Calculated properties

Formula & Space group & System & Functional & Remark & Result \\
\hline
interstitially incorporated Ru in amorphous Ge2As3Se5 & - & net charge +2, Fermi energy at midgap, cell average over ground-state sites & r2SCAN+rVV10 on r2SCAN geometries & not checked against measurements; a learned potential made the glass; the guest binds to a flaw of the glass in some cells; the glass settled further in some cells & insertion energy relative to bulk Ru 1.16 eV; incorporation energy relative to an isolated Ru atom -5.51 eV \\
bare anatase TiO2(101) & - & O atom (bonded to H and O; donating an H bond to O) of intact adsorbed H2O2, coverage 0.86 per nm² & r2SCAN ΔSCF on r2SCAN+rVV10 geometries & less sure, as electrons probably drifted into a level that the hole pulls down & O 1s BE (vs. E_vac of the adsorbate-free surface, one-point calibration to experiment) 539.02 eV; oxygen 1s core-electron binding energy shift (ΔCEBE) from the same level in the substrate 3.44 eV; O 1s core-level shift from the substrate line (final-state part only) 2.02 eV \\
AlN (aluminum nitride) & - & Fe(Al), charge 0, spin 5/2, about C3v symmetry, nucleus: N with 3 Al at 1.88 Å and 1 Fe at 1.97 Å, 1.97 Å from the atom with the most spin & r2SCAN on HSE06 geometries & in a test radical the isotropic part was over 25% off the all-electron value & isotropic part of the nitrogen-14 hyperfine tensor 5.23 MHz; ¹⁴N dipolar HFCC A_dip (A∥ = A_iso + 2A_dip) 0.97 MHz \\
Mn substituting for Si at the tetragonal WSi2(110)/Ti-terminated TiN(111) coincidence interface & - & lowest-energy site, one solute atom per 0.71 nm², 4:9 surface unit cell match, twist angle 0.2°, TiN strain 1.2% and 0.4% & r2SCAN & an idealized interface, with no sites tried inside the TiN & r_min(Mn–Si) measured from the solute 2.53 Å; r_min(Mn–W) measured from the solute 2.65 Å; r_min(Mn–Ti) measured from the solute 2.70 Å; Bader charge of the Mn solute 0.18 e; local magnetic moment of the Mn solute from Hirshfeld analysis 3.30 μ_B; Voronoi volume of the Mn solute 14.4 Å³ \\
La/W co-doped tetragonal Hf0.5Zr0.5O2 (P42/nmc) with 6.25% La and 3.12% W on the cation sites & - & σ = 0, single SQS configuration, Zr15Hf14La2WO64 & r2SCAN & not checked against measurements & average high-frequency dielectric constant ε_∞ 4.91 \\
otherwise hydrogen-terminated Si(001)-2×1 surface & - & reaction F* + H* → HF(g) (recombinative desorption) at facing atoms of two dimer rows (Si-F and Si-H), simulation box cross-sectional area: 2.36 nm2 & HSE06-D3(BJ)//r2SCAN+rVV10 with a ωB97M-V cluster correction & r2SCAN+rVV10 missed its lab check on barriers & reaction barrier 3.54 eV; reverse energy barrier from the product state before desorption 0.03 eV \\
gaseous LaCl2(SMe) & - & name: dichloro(methanethiolato)lanthanum & binary-encounter-Bethe (BEB) theory on G0W0 levels//ωB97X-D3(BJ) & not checked against measurements & k_iz (Maxwellian, T_e = 2 eV) 7.5e-16 m³/s; k_iz (Maxwellian, T_e = 3 eV) 5.7e-15 m³/s; k_iz (Maxwellian, T_e = 5 eV) 3.4e-14 m³/s; k_iz (Maxwellian, T_e = 10 eV) 1.6e-13 m³/s \\
gas-phase dissociative electron attachment e⁻ + Y(vinyl)3 → Y(vinyl)2 + C2H3⁻ & - & - & CCSD(T)//ωB97X-D3(BJ) & not checked against measurements & thermochemical onset at 0 K 2.88 eV \\
reaction Ir(cod)(Cp)* → Ir(Cp)* + cod* on Ir(211) precovered with 7.7 NH per nm² & - & 1.82 nm² cell, cod: 1,5-cyclooctadiene & harmonic transition-state theory on optB88-vdW//rev-vdW-DF2 & the same calculation in rev-vdW-DF2 missed its lab check on clean surfaces' barriers; DFT didn't follow the whole path; may be too fast, as any rise to the separated fragments isn't counted & log10 γ (reaction probability per gas-phase collision with the surface, no blocking by the layer, 300 °C) -13.4 \\
gaseous EtCHO & - & name: propanal & G0W0@ωB97X-D3(BJ)//ωB97X-D3(BJ) & - & electron binding energy of occupied level 7, numbered downward from the highest with degenerate levels taken together 16.3 eV; electron binding energy of occupied level 8, numbered downward from the highest with degenerate levels taken together 16.9 eV; electron binding energy of occupied level 9, numbered downward from the highest with degenerate levels taken together 19.1 eV \\
low quartz (silica) & - & P(Si)–P(Si) pair, total magnetic moment 1 μB for q = -1 and 0 μB for q = -2, metastable configuration at q = -2 & HISS & one charge is never the lowest (negative U); it has rearranged away from the named sites; such values missed their lab check & Franck-Condon photoionization energy for electron release from charge -2 4.15 eV; vertical emission energy for radiative hole capture at charge state -2 4.83 eV \\
polar orthorhombic hafnium oxide & Pca2_1 & Ti(Hf)–H(i) pair, charge state +1, C1 symmetry & PBEsol at r2SCAN's lattice & - & bond length r(H–O) in the defect centre 0.998 Å; H···O distance from the defect H atom to the nearest acceptor it points toward 1.748 Å \\